Simulation summary

Task: estimate the DFT (r2SCAN) result for Hf3AuIn2 (P4/mmm).
Answer: interband ε2 (3 eV) 14 and interband ε2 (5 eV) 12

Task: estimate the DFT (r2SCAN) result for Ca2Ga6Al (P-3m1).
Answer: interband ε2 (3 eV) 17 and interband ε2 (5 eV) 4.7